Y2Ir5B4 in Fmmm, (1 1 1) slab, outermost layer a half-occupied layer of Ir, subsurface Y / r²SCAN / specific surface energy: 2.25 J/m2
wurtz-stannite Li2CdSnS4, Al atom occupying a Sn lattice site (Al(Sn)) / r2SCAN with HSE06 band edges / ZPL energy for electron capture by the 0 charge state: 2.08 eV / Franck–Condon shift for electron capture at charge 0: 1.00 eV / average vibrational quantum for electron capture by a centre of charge 0: 31 meV / lower-bound Huang-Rhys factor for capture of an electron by the defect with charge 0: 31.6 / configuration-coordinate crossing-point barrier for electron capture by the 0 charge state: 0.29 eV / luminescence band maximum for radiative capture of an electron by the defect with charge 0: 1.08 eV
K2NiF4-type Sr2HfO4, Hf on the Sr site (Hf(Sr)) / HSE (remark: further charges may be stable; The perfect crystal gains by a distortion that a defect or a carrier set off in another calculation, so it is probably unstable at 0 K, and these numbers are for the undistorted form; From another starting structure this defect rearranged the whole cell, so a lower form exists, its energies are upper limits, and its levels may be wrong) / (+2/0) charge transition level above the VBM: 4.34 eV / (+2/0) charge transition level below the CBM: 0.92 eV
PdTe2 in Cmce, (0 0 1) slab, outermost layer Te, subsurface Pd / r2SCAN+rVV10 / work function: 4.70 eV
W0.75Au0.25 in Im-3m, random alloy / r²SCAN / enthalpy of mixing: 344.1 meV atom⁻¹ / regular-solution coefficient of the mixing energy: 1.835 eV per shared site / D_calc: 19.1 g/cm3 / volume in excess of the Vegard's law prediction: -0.3 %
CuHg2AlTe4 in Pmn21, (1 0 0) slab, outermost layer Hg2Te2, subsurface CuAlTe2, from the bulk band edges / r2SCAN+rVV10 / electron affinity χ: 4.34 eV
ScRu3C in Pm-3m, (110) surface, ending in 2 Ru over ScRuC / r²SCAN / work function: 4.38 eV
NbFeP in Pnma, (0 0 1) slab, outermost layer Fe, subsurface P / r²SCAN / work function: 4.25 eV
MnIBr4 in C2/c / r2SCAN+U+rVV10 / d_NN(Mn–Br): 2.57 Å / d_NN(I–Br): 2.66 Å
Ca4Ta2O9 in P21/c, F on O's site, site 4e at 0.2 0.7 0.63, in the growth that favours it most / r2SCAN with HSE06 band edges (remark: further charges may be stable) / formation energy (charge +1, Fermi level at VBM): -3.60 eV / formation energy (charge 0, Fermi level at VBM): 1.23 eV
pyrochlore Lu2Sn2O7, Mg atom occupying a Lu lattice site (Mg(Lu)) / r2SCAN with HSE06 band edges / ZPL energy for electron capture by the 0 charge state: 3.62 eV / Franck–Condon shift for electron capture at charge 0: 1.05 eV / average vibrational quantum for electron capture by a centre of charge 0: 51 meV / lower-bound Huang-Rhys factor for capture of an electron by the defect with charge 0: 20.6 / configuration-coordinate crossing-point barrier for electron capture by the 0 charge state: 1.56 eV / luminescence band maximum for radiative capture of an electron by the defect with charge 0: 2.56 eV
NASICON-type BaZr4(PO4)6, Cl atom occupying an O lattice site (Cl(O)), Wyckoff position 18f (0.07, 0.22, 0.7), at the chemical potential limit most favorable to the defect / r2SCAN with HSE06 band edges / formation energy (charge +1, Fermi level at VBM): -2.17 eV / formation energy (charge 0, Fermi level at VBM): 2.30 eV / formation energy (charge -1, Fermi level at VBM): 6.16 eV
Bi(BF4)3 in P63/m, Pb atom occupying a Bi lattice site (Pb(Bi)) / r2SCAN with HSE06 band edges / number of unpaired electrons in the +1 charge state: 0.00 / number of unpaired electrons in the 0 charge state: 1 / number of unpaired electrons in the -1 charge state: 0.00
MAB phase Mn2AlB2, (0 1 0) slab, outermost layer a half-occupied layer of Al, subsurface Mn / r²SCAN / outward relaxation of surface Al atoms relative to the slab center: -0.01 Å
skutterudite SrRu4Sb12, neutral vacancy on the Sr sublattice (V(Sr)), Sr-rich conditions / r²SCAN / unrelaxed formation energy E_f: 3.94 eV / change in net magnetic moment: 0.0 μB
beta-SeO2 in Pmc21, (110) surface, ending in O over SeO / r2SCAN+rVV10 / specific surface energy: 0.35 J/m2